Simulation summary

At the GFN1-xTB (tight binding) level, ordered Ga₀.₂Al₀.₈P [No. 44] shows a bulk modulus of 67 GPa.

According to PBE, SrPbZrTiO₆ [No. 82] has a lattice constant a of 5.703 Å, a lattice constant c of 8.177 Å, a density of 6.616 g/cm³ and a mean distance to the nearest neighbour of 2.129 Å.

At the r2SCAN level, PbSiCl6 [P312] (+1.5% shear strain between [11-20] and [0001]) shows a computed band gap of 3.83 eV.

At the PBEsol level, ZrGeO₄ [No. 115] (remark: doubtful) shows a hole mass (harmonic mean over directions) of 1.527 m_e.

According to PBE0@PBE, BaMgF₂I₂ [No. 8] has a computed band gap of 4.39 eV.

At the optB88-vdW level, Sr₂ZrRuO₆ [No. 87] (uniaxial [001] strain of +1.6%) shows a density of states within about 0.2 eV of the Fermi level of 0.275 states/eV per atom, a spin polarisation near the Fermi level of -95.57 % and a largest spin moment on one atom of 1.396 μB.

According to PBEsol, Ta₃SbO₁₀ [No. 6] (uniaxial ε_[100] = +1.6%, ε_⊥ = 0) has a mean distance to the nearest neighbour of 1.880 Å, a shortest distance from O to its first shell of neighbours of 1.823 Å and a longest distance from O to its first shell of neighbours of 2.039 Å.

At the LDA level, GeSSe [No. 156] shows a lowest optical phonon at the zone centre (negative if imaginary) of 139.5 cm⁻¹.